formula & case & theory & remark & result \\
\hline
GaAs (F-43m) with Tl on 3.12% of the Ga sites (6.9×10²⁰ cm⁻³) & periodic array of neutral dopants, at the undoped r2SCAN lattice, no spin-orbit coupling & LAK on r2SCAN geometries & not checked against measurements & L-valley energy relative to the conduction band minimum in the undoped host 0.269 eV; doping shift ΔE$_{L}$ − ΔE$_{c}$ of the CB valley at L relative to the band edge 0.003 eV \\
formation of 2 O* from surface-bound O$_{2}$ on the (211) facet of Rh with an adlayer of 1.7 acetylacetonate ligands per nm² & 1.78 nm² cell, acac: acetylacetonate & RPBE//rev-vdW-DF2 & not checked against measurements; an adsorbed state may be short-lived & ΔE of reaction with adsorbates at infinite separation -2.36 eV \\
Si(100)-(2×1) with H-Si-Si-H surface dimers & reaction Si-H* + Cu(dmap)2 → Si-Cu(dmap)* + Hdmap (ligand exchange on a hydrogen-ended surface; dmap = 1-dimethylamino-2-propoxo), cell cross-section 1.18 nm² parallel to the surface & HSE06-D3(BJ)//r2SCAN+rVV10 & not checked against measurements & energy of adsorption before reaction, with negative values for bound states -0.83 eV; reaction energy after desorption of the gaseous product, relative to the separated reactants 0.25 eV; energy of reaction from isolated reactants to isolated products, at the best site identified -0.06 eV; reaction energy from separated reactants to adsorbed products, before desorption -0.86 eV; desorption energy of the gas-phase product 1.12 eV \\
individual Co atom on the (110) surface of Ir & - & RPBE & the same calculation in r2SCAN+rVV10 missed its lab check on barriers & E$_{d}$ (hopping, easiest direction) 0.560 eV; hopping diffusion barrier E$_{hop}$ along the next-easiest direction after the easiest 1.137 eV; exchange diffusion barrier with a surface atom 1.082 eV \\
amorphous InGaZnO_x (In/Ga/Zn molar ratio 1/3/6) & Ga atom (bonded to 4 O; 2.81 Å from the defect) at an O vacancy with one H 2.5 Å away (charge -1; as H on metal; the missing O was bonded to 1 Ga and 2 Zn; the metals nearest to the vacant site are Zn at 1.3 Å, Ga at 1.7 Å, Ga at 2.8 Å, Zn at 2.9 Å and Zn at 3.4 Å) & r²SCAN & not checked against measurements; a learned potential made the glass; metals trap two of the electrons, and in HSE06 such forms are almost never as stable as charge +1; without the cell's charged background, about 0.2 eV higher per unit of positive charge; with the core hole its sign may differ & initial-state Ga 1s core-level shift (CLS) from the mean Ga binding energy in the defect-free film -0.21 eV; Ga 1s binding energy shift in the initial-state approximation, relative to the same atom without the defect 0.13 eV \\
amorphous InGaZnO_x (In/Ga/Zn molar ratio 3/1/1) & H atom (of a hydroxyl; nearest O at 1.031 and 1.44 Å; its O has Zn at 2.01 Å (which has 4 O), Zn at 2.13 Å (4 O), In at 2.28 Å (5 O)) at interstitial H (charge -1; as a hydroxyl; nearest metals Zn at 2.3 Å, In at 2.5 Å, Zn at 2.5 Å, In at 2.7 Å and In at 3.0 Å) & LAK on r2SCAN geometries & such values missed their lab check, which had only other elements; a learned potential made the glass; metals trap two of the electrons, and in HSE06 such forms are almost never as stable as charge +1 & C_Q(²H) 0.127 MHz; EFG asymmetry parameter η 0.13 \\
bare Ru(0001) surface & O atom (bonded to C, and to Ru of the surface; one of 4 alike) of intact adsorbed dicobalt hexacarbonyl tert-butylacetylene, 0.63 nm⁻² coverage & PBEsol ΔSCF on r2SCAN+rVV10 geometries & not checked against measurements; partly dissociated, with a bond stretched by over 18% & ΔE$_{B}$(O 1s) + Φ(adsorbate-free surface), relative to gaseous Co2(CO)6(HC≡CtBu), O bonded to C -3.47 eV \\
HBr–ScSi(010) adsorption system (scandium/silicon surface termination, Miller indices in the c < a < b setting) & - & detailed balance with unit sticking on optB88-vdW//rev-vdW-DF2 & the same calculation in rev-vdW-DF2 missed its lab check on binding energies; some starts fell apart, so it may be short-lived & log10 k$_{des}$ (s⁻¹) at 200 °C 9.5; log10 k$_{des}$ (s⁻¹) at 300 °C 10.3; log10 k$_{des}$ (s⁻¹) at 400 °C 10.9 \\
Ru(EtCp)2 adsorbed on bare MgO(100) & intact molecule, surface coverage 0.71 nm^-2 & RPBE-D3//r2SCAN+rVV10 & not checked against measurements & adsorption energy (negative if bound) -1.17 eV \\
β-Si$_{3}$N$_{4}$(10$\bar{1}$0) surface, modified from bare by replacing 2 N with 3 O (3.0 nm⁻²) & recoil ejection of SiO3 from the surface, SiO$_{3}$ kicked as a unit along the outward surface normal, shared ligands included, bound by 1 Si-N and 3 O-Si bonds, Si 1.04 Å below the topmost atom, 1.32 nm² supercell, T = 0 K & r²SCAN & not checked against measurements & unrelaxed binding energy of SiO$_{3}$ (cost of removal as a neutral unit, all atoms fixed) 18.16 eV \\
bare Cu(111) surface & surface Cu atom (bonded to 9 Cu, and to Cl of the adsorbate; 0.1 Å above the adsorbate-free surface's top heavy atom; one of 3 alike) beside the adsorbed product of the step AlCl3 → AlCl2* + Cl*, 1.14 nm⁻² coverage & PBEsol ΔSCF on r2SCAN+rVV10 geometries & its lab check passed, but had no case like this; the product may have lower forms & Cu 2p3/2 core-level binding energy (CLBE, Fermi-level reference, aligned to one measured peak) 932.56 eV; Cu 2p3/2 CLS relative to the substrate component -0.25 eV \\
encounter complex in the gas-phase protolytic reaction of SnCl$_{2}$ with H$_{2}$O$_{2}$ yielding Sn(OOH)Cl and HCl & singlet state & ωB97X-D3(BJ) & - & entropy with respect to the infinitely separated reactants (298 K, 1 bar) -150.4 J/(mol K); q$_{Hirshfeld}$ (first reactant fragment) -0.10 e \\